Calculated properties

formula & system & method & remark & result \\
\hline
methylated amorphous SiO2 (a model of SiOCH), with 2.8 Si-CH3 and 1.4 OH per nm² & reaction C5HF6O2* + H2 → Hhfac + H* at a full inhibitor layer of hexafluoroacetylacetone (enol) (bound by Hhfac + OH* → C5HO2F6* + H2O; 0.7 per nm²), 1.45 nm² cell & r²SCAN+rVV10 & this method missed its lab check on layers' densities and losses; one patch of a glass that a learned potential made; the slab may have a lower form & reaction barrier from the adsorbed state 1.65 eV; apparent barrier (transition state vs. separated reactants) 1.61 eV; ΔEr for forming the adsorbed products from the non-interacting reactants 0.37 eV; overall reaction energy, separated reactants to separated products 0.98 eV; by-product desorption energy 0.61 eV \\
H-terminated Si(110) except at the reaction site & reaction SiH2(g) → SiH2* (addition to dangling bonds; the Si atom bridges the two sites) at two bonded surface atoms (bare Si and bare Si), surface supercell of 1.25 nm² & r²SCAN+rVV10 & this method missed its lab check on barriers; no saddle was found & E_act, measured from the start of the reaction coordinate 0.00 eV \\